First-principles data

- fluorinated wurtzite ZnO(10-10), with 11.9 F per nm², ligand transfer F* + SiHCl3 → Cl* + SiHFCl2, which hands Cl to a top Zn atom (originally bonded to 4 F and 1 O), 1.34 nm² cell: r²SCAN+rVV10 (remark: the saddle covers only a later part of the step; the surface is metastable, as it has a lower form) net Bader charge on the reacting Zn atom at the saddle point 1.44 e, net Bader charge on the reacting F atom at the saddle point -0.86 e, net Bader charge on the reacting Si atom at the saddle point 3.07 e, net Bader charge on the reacting Cl atom at the saddle point -0.60 e